Calculated properties

compound & symmetry & method & lowest optical phonon at the zone centre (negative if imaginary) [cm⁻¹] & mean lattice thermal conductivity at 300 K [W/(m K)] & lattice thermal conductivity across the c axis at 300 K [W/(m K)] & lattice thermal conductivity along the c axis at 300 K [W/(m K)] & mean lattice thermal conductivity at 300 K with a single isotope of each element [W/(m K)] \\
\hline
Ba2SeF2 & I4/mmm & PET-MAD-S 1.6+D3(BJ) (machine-learned potential) & 76.24 & 4.255 & 5.247 & 2.271 & 4.305 \\